Simulation summary

HSE predicts that B3P3N8 [C2] has a magnetic moment per atom of 0.00 μB per atom.

r²SCAN+U gives copper cobalt scandium fluoride (CuCoScF7) [P-1] a magnetic moment per atom of 0.20 μB per atom.

r²SCAN+rVV10 predicts that CuSn2O3 [P-1] has a magnetic moment per atom of 0.00 μB per atom.

r²SCAN predicts that manganese iron fluoride (Mn2Fe3F15) [C2/c] has a magnetic moment per atom of 0.00 μB per atom.

r²SCAN+rVV10 predicts that barium ruthenium iodide (BaRuI6) [P-1] has a magnetic moment per atom of 0.00 μB per atom.

r²SCAN predicts that barium gallium titanium oxide (BaGa2TiO6) [C2/c] has a magnetic moment per atom of 0.00 μB per atom.

r²SCAN+rVV10 predicts that lithium beryllium silicate [I-4] has a magnetic moment per atom of 0.00 μB per atom.

r²SCAN predicts that Fe6Zn intermetallic [P4/nmm] has a magnetic moment per atom of 0.00 μB per atom.

HSE gives nickel cobalt oxide (Ni3CoO4) [R-3m] a magnetic moment per atom of 0.12 μB per atom.

r²SCAN+rVV10 predicts that indium aluminum tin nitride (InAlSn3N4) [Pc] has a magnetic moment per atom of 0.00 μB per atom.

r²SCAN predicts that NaAgCuAuS2 [C2/m] has a magnetic moment per atom of 0.00 μB per atom.

r²SCAN gives chromium zinc germanide (Cr2ZnGe) [Cmcm] a magnetic moment per atom of 0.00 μB per atom.

r²SCAN gives dicobalt silicide [I4/mcm] a magnetic moment per atom of 0.00 μB per atom.

r²SCAN predicts that MgIn2Ga intermetallic [Cmce] has a magnetic moment per atom of 0.00 μB per atom.

r²SCAN+U gives nickel titanium molybdenum oxide (NiTiMoO6) [P2/c] a magnetic moment per atom of 0.00 μB per atom.

r²SCAN predicts that heazlewoodite (trinickel disulfide) has a magnetic moment per atom of 0.00 μB per atom.

r²SCAN+rVV10 predicts that nickel copper gallium phosphide (NiCu2GaP4) [Pmn2_1] has a magnetic moment per atom of 0.00 μB per atom.

r²SCAN gives Cu2ZrGeO6 [P2/c] a magnetic moment per atom of 0.00 μB per atom.

r²SCAN+U gives potassium copper nickel fluoride (KCuNiF6) [P2/m] a magnetic moment per atom of 0.00 μB per atom.

r²SCAN+rVV10 gives copper gold tantalum selenide (CuAuTa2Se5) [Cmcm] a magnetic moment per atom of 0.00 μB per atom.

r²SCAN+rVV10 gives arsenic monofluoride [P3_1] a magnetic moment per atom of 0.00 μB per atom.

r²SCAN+U predicts that yttrium copper oxide (Y4Cu4O9) [Pmm2] has a magnetic moment per atom of 0.00 μB per atom.

r²SCAN predicts that molybdenum osmium silicide (Mo6OsSi) [Pm-3] has a magnetic moment per atom of 0.00 μB per atom.

r²SCAN+rVV10 predicts that strontium tin carbide (Sr2SnC3) [Pmm2] has a magnetic moment per atom of 0.00 μB per atom.

GGA-PBEsol gives Ti3MnZn2N [Fd-3m] a magnetic moment per atom of 0.26 μB per atom.

r²SCAN gives copper aluminum telluride (CuAl3Te5) [P1] a magnetic moment per atom of 0.00 μB per atom.

r²SCAN predicts that strontium nickel gallium silicide (Sr2NiGa5Si) [P6_3/mmc] has a magnetic moment per atom of 0.00 μB per atom.

r²SCAN+rVV10 predicts that In2AsN [P4_12_12] has a magnetic moment per atom of 0.00 μB per atom.

r²SCAN+rVV10 predicts that yttrium monocarbide [C2/m] (remark: the magnetic order is undecided) has a magnetic moment per atom of 0.03 μB per atom.

r²SCAN+rVV10 gives NbRuS4 [Pm] a magnetic moment per atom of 0.00 μB per atom.

r²SCAN predicts that Be12Sb4O21 [P1] has a magnetic moment per atom of 0.00 μB per atom.

r²SCAN predicts that Mg3MnScN4 [P2/c] has a magnetic moment per atom of 0.00 μB per atom.